DFT results

1. high-temperature monoclinic CrI3: r2SCAN+U+rVV10 ⟨μ_spin(Cr)⟩ including induced moments 3 μB
2. NiInIO6 (P4_2nm): DFT (r2SCAN) ⟨μ_spin(Ni)⟩ including induced moments 2 μB
3. RuTa2O7F (Cmmm): DFT (r2SCAN) ⟨μ_spin(Ru)⟩ including induced moments 2.31 μB
4. Sr2PdIrO6 (strontium palladium iridium oxide) (C2/m): DFT (r2SCAN) ⟨μ_spin(Ir)⟩ including induced moments 3 μB
5. Rb2CrCl4 (rubidium chromium chloride) (I4/mmm): DFT (r2SCAN) ⟨μ_spin(Cr)⟩ including induced moments 3.99 μB
6. Ca4CoNi2C5 (calcium cobalt nickel carbide) (C2/m): DFT (r2SCAN) ⟨μ_spin(Co)⟩ including induced moments 1.09 μB
7. YV6Sn4 (R-3m): DFT (r2SCAN) (remark: With all its spins parallel, the crystal lies 53 meV per spin above this order in r2SCAN, which is far more than in the model. So its spins don't follow the model, and none of these values can be relied on) ⟨μ_spin(V)⟩ including induced moments 1.8 μB
8. KMo2O2Cl6 (C2/m): DFT (r2SCAN) ⟨μ_spin(Mo)⟩ including induced moments 1.48 μB
9. intermetallic BaFe2Al9 (P6/mmm): DFT (r2SCAN) (remark: With all its spins parallel, the crystal lies 29 meV per spin above this order in r2SCAN, which is far less than in the model. So its spins don't follow the model, and none of these values can be relied on) ⟨μ_spin(Fe)⟩ including induced moments 1.04 μB
10. Na2FeH2F8 (C2/m): r2SCAN+U ⟨μ_spin(Fe)⟩ including induced moments 4 μB
11. ZnPt2RhO6 (Cmmm): DFT (r2SCAN) ⟨μ_spin(Rh)⟩ including induced moments 0.38 μB
12. NiVSbO6 (P-31c): r2SCAN+U ⟨μ_spin(Ni)⟩ including induced moments 2 μB
13. antifluorite K2ReCl6 (Fm-3m): r2SCAN+rVV10 ⟨μ_spin(Re)⟩ including induced moments 3 μB
14. Fr3MnO4 (Imm2): r2SCAN+U+rVV10 ⟨μ_spin(Mn)⟩ including induced moments 2 μB
15. AgCrSe2 (silver chromium selenide) (P6_3/mmc): DFT (r2SCAN) ⟨μ_spin(Cr)⟩ including induced moments 3 μB
16. CoWTeO6 (P2_12_12): r2SCAN+U+rVV10 ⟨μ_spin(Co)⟩ including induced moments 3 μB